compound & space group & theory & result \\
\hline
Au3CdMg2Y3 & Amm2 & r2SCAN meta-GGA & Y 4d contribution to N(EF) in states per eV per Y atom 1.15; Au 5d contribution to N(EF) in states per eV per Au atom 0.060; Cd 4d contribution to N(EF) in states per eV per Cd atom 0.007 \\
As2BiLa6Te3 & C2/m & r2SCAN+rVV10 & Te 5s contribution to N(EF) in states per eV per Te atom 0.002; Te 5p contribution to N(EF) in states per eV per Te atom 0.063 \\
CsMn2P2 & I4/mmm & r2SCAN meta-GGA & Mn 3d contribution to N(EF) in states per eV per Mn atom 0.86; P 3p contribution to N(EF) in states per eV per P atom 0.91 \\
Co3CuSb12 & R-3 & r2SCAN meta-GGA & Co 3d contribution to N(EF) in states per eV per Co atom 0.47; Cu 3d contribution to N(EF) in states per eV per Cu atom 0.24; Sb 5s contribution to N(EF) in states per eV per Sb atom 0.040; Sb 5p contribution to N(EF) in states per eV per Sb atom 0.19 \\
C2Hf2Nb & C2/c & r2SCAN meta-GGA & Hf 5d contribution to N(EF) in states per eV per Hf atom 0.45; Nb 4d contribution to N(EF) in states per eV per Nb atom 0.63; C 2p contribution to N(EF) in states per eV per C atom 0.098 \\
Co2NiPt8 & C2/m & r2SCAN meta-GGA & Co 3d contribution to N(EF) in states per eV per Co atom 1.09; Ni 3d contribution to N(EF) in states per eV per Ni atom 1.17; Pt 5d contribution to N(EF) in states per eV per Pt atom 0.73 \\
Au2PdSc4Zn & R-3m & r2SCAN meta-GGA & Sc 3d contribution to N(EF) in states per eV per Sc atom 0.77; Pd 4d contribution to N(EF) in states per eV per Pd atom 0.15; Au 5d contribution to N(EF) in states per eV per Au atom 0.087; Zn 3d contribution to N(EF) in states per eV per Zn atom 0.013 \\
Ga2SrZn & Pnma & r2SCAN meta-GGA & Sr 4d contribution to N(EF) in states per eV per Sr atom 0.39; Zn 3d contribution to N(EF) in states per eV per Zn atom 0.012; Ga 4s contribution to N(EF) in states per eV per Ga atom 0.029; Ga 4p contribution to N(EF) in states per eV per Ga atom 0.45 \\
Ge2La6Zn & Immm & r2SCAN meta-GGA & La 5d contribution to N(EF) in states per eV per La atom 0.96; La 4f contribution to N(EF) in states per eV per La atom 0.083; Zn 3d contribution to N(EF) in states per eV per Zn atom 0.016; Ge 4s contribution to N(EF) in states per eV per Ge atom 0.011; Ge 4p contribution to N(EF) in states per eV per Ge atom 0.19 \\
Cr2MnTe6Tl2 & C2/m & r2SCAN+rVV10 & Tl 6s contribution to N(EF) in states per eV per Tl atom 0.090; Tl 6p contribution to N(EF) in states per eV per Tl atom 0.17; Mn 3d contribution to N(EF) in states per eV per Mn atom 0.30; Cr 3d contribution to N(EF) in states per eV per Cr atom 0.21; Te 5s contribution to N(EF) in states per eV per Te atom 0.017; Te 5p contribution to N(EF) in states per eV per Te atom 0.42 \\
CuGa3Hf2 & R-3m & r2SCAN meta-GGA & Hf 5d contribution to N(EF) in states per eV per Hf atom 1.09; Cu 3d contribution to N(EF) in states per eV per Cu atom 0.15; Ga 4s contribution to N(EF) in states per eV per Ga atom 0.015; Ga 4p contribution to N(EF) in states per eV per Ga atom 0.15 \\
Ir2TaW & Pmmm & r2SCAN meta-GGA & Ta 5d contribution to N(EF) in states per eV per Ta atom 0.63; W 5d contribution to N(EF) in states per eV per W atom 0.80; Ir 5d contribution to N(EF) in states per eV per Ir atom 0.35 \\
NiNpSe3Tl & P21/m & r2SCAN+rVV10 & Tl 6s contribution to N(EF) in states per eV per Tl atom 0.007; Tl 6p contribution to N(EF) in states per eV per Tl atom 0.024; Ni 3d contribution to N(EF) in states per eV per Ni atom 0.55; Np 6d contribution to N(EF) in states per eV per Np atom 0.069; Np 5f contribution to N(EF) in states per eV per Np atom 0.72; Se 4p contribution to N(EF) in states per eV per Se atom 0.14 \\
Au2CoF8 & C2/m & r2SCAN+U+rVV10 & Co 3d contribution to N(EF) in states per eV per Co atom 0.035; Au 5d contribution to N(EF) in states per eV per Au atom 0.44; F 2p contribution to N(EF) in states per eV per F atom 0.062 \\
AuBa2Pt3Zn4 & P-4m2 & r2SCAN meta-GGA & Ba 5d contribution to N(EF) in states per eV per Ba atom 0.41; Pt 5d contribution to N(EF) in states per eV per Pt atom 0.19; Au 5d contribution to N(EF) in states per eV per Au atom 0.053; Zn 3d contribution to N(EF) in states per eV per Zn atom 0.006 \\
EuI4O12Pd & P1 & r2SCAN meta-GGA & Eu 5d contribution to N(EF) in states per eV per Eu atom 0.027; Eu 4f contribution to N(EF) in states per eV per Eu atom 4.34; Pd 4d contribution to N(EF) in states per eV per Pd atom 1.37; I 5p contribution to N(EF) in states per eV per I atom 0.097; O 2p contribution to N(EF) in states per eV per O atom 0.082 \\